| Crystal | Symmetry | System | Functional | Remark | Result |
|---|---|---|---|---|---|
| wurtzite-structure GaN with 4.17% of its cation sites occupied by In | - | stress-free, one quasi-random Ga46In2N48 cell, single domain | HSE | not checked against measurements | elastic constant C11 359 GPa; elastic constant C12 132 GPa; elastic constant C13 97 GPa; elastic constant C33 391 GPa; elastic constant C44 98 GPa |
| pristine Cu(100) | - | ordered monolayer of the thiol C12H26S (R-SH → RS* + ½ H2, R = dodecyl), 3.94 molecules per nm², 1 per cell | r2SCAN+rVV10 on rev-vdW-DF2 geometries | not checked against measurements; without the metal adatoms that real thiolates bind | ΔE_rxn per molecule (vs uncoated surface + gas, negative if favourable) -2.70 eV |
| aqueous half-reaction [Sn(C2O4)(OH)2(H2O)2] + 2 H⁺ + 2 e⁻ ⇌ [Sn(C2O4)(H2O)2] + 2 H2O | - | ligand, in any protonation state: oxalate | DLPNO-CCSD(T)/CBS//B3LYP-D4 plus ωB97M-V/SMD solvation with no outer waters | the same calculation in ωB97M-V/SMD missed its lab check; the method's mean absolute error on like measurements is 0.29 V | standard half-cell reduction potential versus SHE 0.36 V |
| interstitial carbon at the commensurate interface between tetragonal-phase MoSi2(110) and silicon-terminated 3C-SiC(111) | - | one solute atom per 0.71 nm², matched at 4:9 surface cells, rotated by 0.1°, SiC strained by -2% and -2.3% | GGA-PBEsol | not checked against measurements; an idealized interface, with no sites tried inside the SiC | interstitial segregation energy from bulk MoSi2 at the lowest-energy segregation site (negative if exothermic) -4.08 eV |
| bromine transfer from adsorbed SiBrCl3 to the Si-terminated TiSi(210) surface (b < c < a setting) to form adsorbed SiCl3 | - | - | harmonic transition-state theory on RPBE//rev-vdW-DF2 | the reactant is unbound in this method, so this means little | log10 of the forward rate coefficient in s⁻¹ at 200 °C 7.6; log10 of the forward rate coefficient in s⁻¹ at 300 °C 8.4; log10 of the forward rate coefficient in s⁻¹ at 400 °C 9.0 |
| Mo (molybdenum) | Im-3m, #229 | (111) top surface, current in that plane and perpendicular to [10-1], single crystal with fully diffuse surfaces | r2SCAN + a Boltzmann size-effect model | not checked against measurements | resistivity of a 5 nm wide square wire at 295 K 17.4 μΩ-cm; resistivity of a 10 nm wide square wire at 295 K 11.3 μΩ-cm; resistivity of a 20 nm wide square wire at 295 K 8.23 μΩ-cm |
| wurtzite InN | P63mc | interstitial Si, with chemical potentials relative to the elements of -2.71 eV for Si | r2SCAN with HSE06 band edges | an unsure finite-size correction; a lower state may be missing; not checked against measurements | energy of formation for net charge +4 with the electron chemical potential at the VBM 0.24 eV; defect formation energy at mid-gap 1.60 eV |
| As substituting for Si at the (211) twin boundary in C11b WSi2 | - | one solute atom per 0.85 nm² | r²SCAN | not checked against measurements | energy change on moving the solute from a substitutional site in bulk WSi2 to the most stable segregation site -0.65 eV |
| pristine p(2×2)-reconstructed Si(100) with buckled dimers | - | reacted GaMe3 (split into C2H6Ga (on Si) and CH3 (on Si)), coverage 0.85 per nm² | r2SCAN on r2SCAN+rVV10 geometries | other products may be lower | adsorption-induced vacuum level shift ΔE_vac (relative to the surface without adsorbate) -0.56 eV |
| initially clean β-Si3N4(10-10) surface after adsorption of 6.8 HF molecules per nm² | - | 1.32 nm² cell | r2SCAN+rVV10 | a rebuilt layer, which a real surface needn't reach | Q_Bader (mean) of added H bound to 1 N 0.41 e; mean H-N bond length for added H bonded to 1 N 1.014 angstrom |
| wurtzite-structure AlN with 8.33% of its cation sites occupied by Gd | - | (0001) film at -3% biaxial strain, one quasi-random Al44Gd4N48 cell | r2SCAN+rVV10 | not checked against measurements | κ⊥ (static, perpendicular to c, fixed strain) 8.25; static relative permittivity εr along c at constant strain 9.73 |
| lone CH4 molecule on substrate-free graphene with a C6 ring vacancy whose 6 perimeter carbon sites are occupied by nitrogen | - | at the transition state for passing through | r2SCAN+rVV10 | the molecule can also react with the sheet | harmonic wavenumber ν̃ of the highest-frequency guest mode (rigid membrane) 3259 1/cm; 2nd highest harmonic vibrational frequency of the guest (sheet fixed) 3247 1/cm; harmonic wavenumber ν̃ of the 3rd highest guest mode (rigid sheet) 3244 1/cm; guest harmonic frequency ω (4th highest mode, fixed sheet) 3118 1/cm; guest harmonic frequency ω (5th highest mode, fixed sheet) 1523 1/cm; guest harmonic frequency ω (6th highest mode, fixed sheet) 1501 1/cm |
| reaction Mo((CH3)3CN)2(CH3NCH2)(N(CH3)2)* → Mo((CH3)3CN)2(N(CH3)2)* + CH3NCH2* on Si-terminated hexagonal MoSi2(10-11) | - | - | RPBE//rev-vdW-DF2 | only an estimate, as no saddle converged | ETS − EIS, with the adsorbed reactant as initial state 0.69 eV |
| rutile TiO2 with 1 Sn for Ti in 8 formula units | - | (110) film at +2% biaxial strain, space group Cm, the ideal rutile cell's axes a ≤ b | GGA-PBEsol | not checked against measurements; the cell is polar, so this may be a frozen ferroelectric's response; undoped rutile TiO2 comes out much too soft; includes local shifts around the defects | polarization estimated from nominal ionic charges 11.6 μC/cm² |
| Si-doped tetragonal HfO2 (P42/nmc, 12.5% cation substitution) with dopants sequentially filling adjacent cation planes perpendicular to the a axis of the polar phase | - | stress-free, Hf28Si4O64 cell | r2SCAN+rVV10 | this method missed its lab check; the tetragonal cell is distorted, and is tetragonal only on average | mean static dielectric constant at fixed strain 25.7; smallest principal static relative permittivity, strain-clamped 17.3; intermediate principal value of the clamped static dielectric tensor 29.4; maximum principal value of the clamped static dielectric tensor (constant strain) 30.3 |
| monoclinic hafnium(IV) oxide | - | In(Hf), charge 0, spin 1/2, about C1 symmetry, nucleus: Hf with 7 O at 2.07 to 2.18 Å, 2.07 Å from the atom with the most spin | PBEsol on HSE06 geometries | a lower, rearranged state exists | net unpaired spin inside the atomic Voronoi polyhedron -0.012 electrons |
| stepwise complex formation [NbF6(H2O)]⁻ + F⁻ ⇌ [NbF7]²⁻ + H2O in water | - | - | PBE0-D3(BJ)/SMD//B3LYP-D4 with 12 explicit outer waters | the same calculation in ωB97M-V/SMD missed its lab check; the method's mean absolute error on like measurements is 2.2 log units | log10 of the association constant at 25 °C 2.3 |
| hafnon (hafnium(IV) silicate) | - | Mo(Hf) | HSE | - | shortest Mo–O separation, defect charge +2 1.97 angstrom; off-center displacement of Mo (charge state +2) 0.01 angstrom; shortest Mo–O separation, defect charge +1 2.06 angstrom; off-center displacement of Mo (charge state +1) 0.00 angstrom; shortest Mo–O separation, defect charge 0 2.03 angstrom; off-center displacement of Mo (charge state 0) 0.18 angstrom |
| antipolar orthorhombic (Pbca) ZrO2 with Mg on 3.12% of the cation sites and compensating vacancies on 1.56% of the O sites | - | clamped to the polar phase's (111) plane at 0% biaxial strain, in its own lowest orientation, one quasi-random Zr31MgO63 cell | r²SCAN | not checked against measurements | energy relative to the polar o-phase (Pca2_1) film -5.5 meV per formula unit |
| ZnInGaO4 | R3m | interstitial H, ordered model, charge +1, no free-carrier scattering, 1e20 defects/cm³ | HSE06 (partly with r2SCAN force constants) + T-matrix and Boltzmann transport | the same calculation in r2SCAN missed its lab check on dopants that give free carriers; the defect's scattering is probably a little low; the real, disordered material conducts heat much less well; rough, as an atom is too loosely held to be harmonic | lattice thermal conductivity perpendicular to the c axis at room temperature 21.1 W/(m·K); lattice contribution to the thermal conductivity in the c direction at room temperature 15.4 W/(m·K) |
| H3PO4-assisted hydrolysis of the Si–Si bond in the silicon cluster model Si(SiH3)2(OH)-SiH3 in aqueous solution | - | 3 further explicit waters, etchant at 1 mol/L, direct path with no adduct | B3LYP-D4/C-PCM | this method missed its lab check | Gibbs free energy at 25 °C of the upper point relative to the lower point (points taken from the ωB97M-V barrier) 125.0 kJ mol⁻¹ |
| aq. reaction producing HF + Si(NH2)(OSiH3)3 from SiF(OSiH3)3 + NH3 | - | undissociated molecules at 1 mol/L in pure water, no explicit solvent | PBE0-D3(BJ)/SMD//B3LYP-D4 | checked against only a few measurements; the continuum hydrates HF too weakly | free-energy change ΔG from reactants to products at 25 °C 72.3 kJ mol⁻¹ |
| Cu2O(100) with bridging OH at an areal density of 5.6/nm², standing in for copper's native oxide | - | reaction Ti(NMe2)4 → Ti(NMe2)3* + NMe2* (with further changes of bonds; Ti(NMe2)4 = tetrakis(dimethylamido)titanium), 1.43 nm² cell, gas at 10 Pa | transition-state theory on HSE06-D3(BJ)//r2SCAN+rVV10 | r2SCAN+rVV10 missed its lab check on sticking probabilities; other bonds change too; the product can fall back, so it assumes a further step that takes 1 s; with estimated vibrations | log10(r_net / s⁻¹) per site at 150 °C, competing reactions neglected 0.9; log10(r_net / s⁻¹) per site at 250 °C, competing reactions neglected 0.0; log10(r_net / s⁻¹) per site at 350 °C, competing reactions neglected -1.0; log10(r_net / s⁻¹) per site at 450 °C, competing reactions neglected -2.9 |
| S-for-P substitution in suspended monolayer black phosphorus | - | - | HSE | a charge is only barely stable | favored charge state with the Fermi energy at the gap centre 0.00 e; q_max (stable charge states) 1 e; lower end of the range of stable charges -1 e |